First-principles data

two-atom system of uncharged Mg and V in free space, lowest electronic state found, classical scattering, repulsive part of the potential, vs. center-of-mass energy by scalar-relativistic LDA (remark: not checked against measurements) -> momentum-transfer cross section (at 100 eV) 2.99 Å², momentum-transfer cross section (at 300 eV) 1.62 Å², momentum-transfer cross section (at 1000 eV) 0.725 Å², momentum-transfer cross section (at 3000 eV) 0.326 Å²
HBr on the bare iridium (111) surface, non-dissociative adsorption, θ = 0.98 nm⁻² by r2SCAN+rVV10 (remark: at best metastable, as a reacted form is lower in r2SCAN+rVV10) -> net Bader charge on the adsorbate 0.14 e, work function change on adsorption -0.69 eV
SiMe4 adsorbed on Ru(0001), with a full layer of H in fcc hollows, non-dissociative adsorption, θ = 0.99 nm⁻² by r2SCAN+rVV10 -> net Bader charge on the adsorbate -0.02 e, work function change on adsorption -0.07 eV
gaseous SiCl2(NCMe)⁺, doublet, cation of: (acetonitrile)dichlorosilicon by ωB97X-D3(BJ) -> zero-point energy 1.401 eV
reaction Si(NH₂)₃(NHSi(OH)₃) + H₂O → Si(OH)(NH₂)₃ + Si(OH)₃(NH₂) in aqueous solution, in pure water, 1 M undissociated molecules, continuum solvation only by r2SCAN-D4/SMD//B3LYP-D4 (remark: checked against only a few measurements) -> Gibbs energy of reaction at 25 °C -38.0 kJ/mol
the aqueous cleavage of the In-O bond of In(OH)2(H2O)-OGa(OH)2(H2O) (a cluster model of an oxide of In, Ga, Zn or Sn, such as IGZO or ITO) by oxalic acid, 3 further explicit waters, etchant at 1 mol/L, a path on which the metal first binds the new group by r2SCAN-D4/SMD//B3LYP-D4 (remark: this method missed its lab check; no saddle was found, so a constrained structure stands in for it; includes the metal's uptake of water; the metal may hold too few waters; forms with a further bridge, which can be much lower, were left out) -> Gibbs energy of the second transition state relative to the separated reactants (In-O forms, 25 °C) -54.9 kJ/mol
first intermediate along the pathway for aqueous Si–O cleavage by HF in SiO₂ modeled as the Si(OH)₂F-OSiH₃ cluster, 3 further explicit waters, etchant at 1 mol/L, associative path; at this point: adduct by ωB97M-V/SMD//B3LYP-D4 -> Si-O Wiberg bond order (bond to the leaving group) 0.68, intrinsic atomic orbital charge on the central Si 1.95 e, intrinsic atomic orbital charge on the leaving O -1.02 e
Si(100) (2×1) reconstructed surface with every dimer atom capped by one H, reaction AcOH → C2H4O2* (in which the surface's Si-Si bond parts; AcOH = acetic acid), 1.18 nm² surface unit cell, gas-phase pressure of 10 Pa by transition-state theory on optB88-vdW//r2SCAN+rVV10 (remark: r2SCAN+rVV10 missed its lab check on sticking probabilities; with estimated vibrations) -> log10 of the net rate per site in s⁻¹, ignoring competing reactions (150 °C) -13.9, log10 of the net rate per site in s⁻¹, ignoring competing reactions (250 °C) -11.2, log10 of the net rate per site in s⁻¹, ignoring competing reactions (350 °C) -9.4, log10 of the net rate per site in s⁻¹, ignoring competing reactions (450 °C) -8.3